First-principles data

formula; system; functional; remark; result
(22-41)[1-100] STGB in hcp Re; -; PBEsol + Landauer transport; "the same calculation in r2SCAN missed its lab check; a lower structure may exist"; "area-normalized resistance 0.895 fΩ m²; average electron reflection coefficient 50.9 %; G/A (Landauer) 0.5690 ×10¹⁵ S/m²"
the Σ41 (443)[1-10] symmetric tilt grain boundary in bcc Ta; -; PBEsol + spin-orbit coupling + Landauer transport; the same calculation in r2SCAN missed its lab check; "area-normalized resistance 0.635 fΩ m²; average electron reflection coefficient 52.7 %; G/A (Landauer) 0.8299 ×10¹⁵ S/m²"
hcp Ru(0001)/TiN(001)/hcp Ru(0001) sandwich with 2 atomic layers of rock-salt TiN; listed from the bottom up, matched at 16:11:16 surface cells, strained by up to 2.1%, each crystal's close-packed rows turned from the last one's by 4° then 4°; r²SCAN + Landauer transport; "this method missed its lab check on sharp joins of pure metals; an idealized interface"; "area-normalized resistance 1.70 fΩ m²; average electron reflection coefficient 74.1 %; G/A (Landauer) 0.4370 ×10¹⁵ S/m²"
bcc W(110) / C11b MoSi2(110) junction; listed from the bottom up, matched at 10:4 surface cells, strained by up to 0.6%, each crystal's close-packed rows turned from the last one's by 4°; PBEsol + spin-orbit coupling + Landauer transport; "the same calculation in r2SCAN missed its lab check on sharp joins of pure metals; an idealized interface; sensitive to the cell, as the crystal has few channels"; "area-normalized resistance 12.1 fΩ m²; mean reflection coefficient for electrons arriving from the bottom W layer 92.2 %; mean reflection probability, electrons incident from upper MoSi2 50.6 %; G/A (Landauer) 0.05906 ×10¹⁵ S/m²"
asymmetrical tilt boundary (0 0 1)/(-7 7 2) in face-centered cubic copper, tilt axis [110], misorientation 78.6°; -; PBEsol + Landauer transport; "the same calculation in r2SCAN missed its lab check; a lower structure may exist; may depend on the cell's size; may not be converged"; "area-normalized resistance 0.153 fΩ m²; average reflection probability R for electrons incident from the (0 0 1) grain 13.1 %; average reflection probability R for electrons incident from the (-7 7 2) grain 16.5 %; G/A (Landauer) 0.9679 ×10¹⁵ S/m²"
body-centred cubic Mo(110) / O / body-centred cubic Mo(110) stack with O at 55.2 × 10¹⁴ cm⁻²; listed from the bottom up, close-packed rows parallel; PBEsol + Landauer transport; "the same calculation in r2SCAN missed its lab check on sharp joins of pure metals; an idealized interface; a lower structure may exist"; "area-normalized resistance 9.70 fΩ m²; average electron reflection coefficient 92.1 %; G/A (Landauer) 0.09489 ×10¹⁵ S/m²"
Σ13 (320)[001] symmetric tilt grain boundary in rock-salt HfN; -; PBEsol + Landauer transport; the same calculation in r2SCAN missed its lab check on pure metals' clean boundaries; "area-normalized resistance 0.985 fΩ m²; average electron reflection coefficient 53.1 %; G/A (Landauer) 0.5390 ×10¹⁵ S/m²"
the hcp Ru(0001) / 4 atomic planes of Mo2N (fcc metal with ordered N in half of its octahedral holes)(001) / hcp Ru(0001) junction; listed from the bottom up, matched at 17:6:17 surface cells, strained by up to 2.3%, each crystal's close-packed rows turned from the last one's by 4° then 4°; LAK + Landauer transport; "the same calculation in r2SCAN missed its lab check on sharp joins of pure metals; an idealized interface"; "area-normalized resistance 2.18 fΩ m²; average electron reflection coefficient 78.7 %; G/A (Landauer) 0.3616 ×10¹⁵ S/m²"
bcc molybdenum (110) junction with an approximately 4 Å thick melt-quenched Mo2O5 film at the interface; mean of 3 small samples, listed from the bottom up, close-packed rows parallel; r²SCAN + Landauer transport; "this method missed its lab check on sharp joins of pure metals; a learned potential made the glass; the film has reacted with the leads"; area-normalized resistance 3.58 fΩ m²
the asymmetric 83° grain boundary (0 1 -3)/(-5 6 7) in D022 Al3Ti; -; PBEsol + Landauer transport; "the same calculation in r2SCAN missed its lab check on pure metals' clean boundaries; a form of nearly equal energy has another resistance"; "area-normalized resistance 2.45 fΩ m²; average reflection probability R for electrons incident from the (0 1 -3) grain 56.3 %; average reflection probability R for electrons incident from the (-5 6 7) grain 55.2 %; G/A (Landauer) 0.2277 ×10¹⁵ S/m²"
CsCl-type NiAl (2 3 1) planar fault (initial APB vector 1/2[1 -1 1], final vector ≈ [0.35 -0.38 0.46]); -; r²SCAN + Landauer transport; "this method missed its lab check on pure metals' clean boundaries; it slid to another displacement vector as it relaxed"; "area-normalized resistance 0.238 fΩ m²; average electron reflection coefficient 20.0 %; G/A (Landauer) 0.8365 ×10¹⁵ S/m²"
fcc-Ag Σ9(221) GB (symmetric tilt, [1-10] axis); -; LAK + Landauer transport; the same calculation in r2SCAN missed its lab check; "area-normalized resistance 0.236 fΩ m²; average electron reflection coefficient 17.3 %; G/A (Landauer) 0.7311 ×10¹⁵ S/m²"
Σ17 (530)[001] symmetric tilt grain boundary in CsCl-type IrAl; -; LAK + Landauer transport; the same calculation in r2SCAN missed its lab check on pure metals' clean boundaries; "area-normalized resistance 11.8 fΩ m²; average electron reflection coefficient 77.0 %; G/A (Landauer) 0.06498 ×10¹⁵ S/m²"
Σ7 (321)[-111] symmetric tilt grain boundary in fcc Al; -; r²SCAN + Landauer transport; this method missed its lab check; "area-normalized resistance 0.377 fΩ m²; average electron reflection coefficient 34.5 %; G/A (Landauer) 0.9156 ×10¹⁵ S/m²"
the Σ11 (441)/(-2-25)[1-10] asymmetric tilt grain boundary in fcc Rh; -; LAK + Landauer transport; "the same calculation in r2SCAN missed its lab check; a lower structure may exist; may depend on the cell's size"; "area-normalized resistance 0.329 fΩ m²; average reflection probability R for electrons incident from the (441) grain 43.1 %; average reflection probability R for electrons incident from the (-2-25) grain 44.0 %; G/A (Landauer) 1.323 ×10¹⁵ S/m²"
Σ79 (11 1 6)[11-2] symmetric tilt grain boundary in bcc W; -; PBEsol + Landauer transport; the same calculation in r2SCAN missed its lab check; "area-normalized resistance 1.22 fΩ m²; average electron reflection coefficient 53.1 %; G/A (Landauer) 0.4351 ×10¹⁵ S/m²"